slab model of the orthorhombic Pbcn HfO2 (100) surface (free-standing, 6 cation layers), indexed on a 4.9 × 5.7 × 5.2 Å cell, with 1 × (O replaced by 2 F) on each face per 30 Å² cell by r2SCAN+rVV10 (remark: not checked against measurements) => effective coordination number in cation layer 1 from the surface, averaged over both faces 5.2, effective coordination number in cation layer 2 from the surface, averaged over both faces 5.9, effective coordination number in cation layer 3 from the surface, averaged over both faces 5.9
gas-phase reaction SeCl2 → SeCl + Cl by a collision-limit estimate on CCSD(T)//PBE0-D3(BJ) (remark: not checked against measurements) => log10(k∞,max/s⁻¹) at 200 °C -9.9, log10(k∞,max/s⁻¹) at 300 °C -5.4, log10(k∞,max/s⁻¹) at 400 °C -2.3
reaction Rh(acac)(CO)2* → Rh(CH3C(O)CHC(CH2)O)(CO)2* + H* on Rh(111) precovered with 5.1 O per nm², 1.57 nm² cell, acac: acetylacetonate by harmonic transition-state theory on rev-vdW-DF2 (remark: this method missed its lab check on clean surfaces' barriers; may be too fast, as any rise to the separated fragments isn't counted) => log10(kf/s⁻¹) at 200 °C 9.1, log10(kf/s⁻¹) at 300 °C 9.6, log10(kf/s⁻¹) at 400 °C 10.0, common logarithm of the reaction probability per surface collision from the gas phase at 300 °C, layer blocking not included 0.0
an adlayer of AlF on W(110), 1.14 nm² cell by rev-vdW-DF2 (remark: not checked against measurements) => average adsorption energy per adsorbate at a coverage of 14.1 nm⁻² (negative if bound) -2.87 eV
hydroxylated monoclinic ZrO2(-111) surface (4.5 bridging OH/nm²), surface O atom (bonded to H and Zr, and to Si of the adsorbate; donating an H bond to Cl; 0.5 Å above the adsorbate-free surface's top heavy atom) beside reacted SiMe3Cl (split into C3H9Si (on O) and Cl (on Zr)), coverage 0.75 per nm² by HSE06 ΔSCF on r2SCAN+rVV10 geometries (remark: its lab check passed, but had no case like this; other products may be lower) => O 1s XPS binding energy referred to the vacuum level of the surface before adsorption and calibrated to a single measured peak 537.18 eV, O 1s relative binding energy (substrate line set to zero) 2.55 eV
bare Pt(111), one impact of a neutral 4 eV Xe atom, incident at 45° from the normal, on a line that passes 1.09 Å from Pt at the top and 1.00 Å from Pt at the top, slab at 0 K, at the moment of the greatest force on the projectile by r2SCAN molecular dynamics (remark: one trajectory, not a mean) => net force on the projectile 7.5 eV/Å, projectile–Pt nearest-neighbor distance 2.27 angstrom, depth of the impinging particle referenced to the topmost atom of the host (positive downwards) -2.06 angstrom, E_kin of the projectile 1.79 eV
diamond cubic Si, As_Si–Si_i center, in its lowest form at each charge by r²SCAN (remark: the pair may not be bound) => relaxation volume (charge state +3, electron reservoir at the VBM) 15.8 Å3, relaxation volume (charge state +3, electron reservoir at the CBM) 7.3 Å3, lowest (most negative or least positive) strain derivative of the formation energy among defect orientations, (001) biaxial tension, charge state +3, Fermi level at the valence band maximum -127 meV/%, max. slope of formation energy vs. (001) biaxial tensile strain across orientational variants of the defect, q = +3, EF = VBM -107 meV/%, strain derivative of the defect formation energy for uniaxial stress along [110] (tensile strain positive), charge state +3, EF at the VBM, minimum over defect orientations -60 meV/%, max. dE_f/dε over orientations (uniaxial stress ∥ [110], tensile ε > 0, q = +3, EF = E_VBM) -45 meV/%
gaseous SbH2Et, name: ethyldihydridoantimony by ωB97X-D3(BJ) => central atom–ligand distance d(Sb–H) 1.704 angstrom, central atom–ligand distance d(Sb–C) 2.152 angstrom, ∠C–Sb–H 94 °, hydrogen–antimony–hydrogen angle 92 °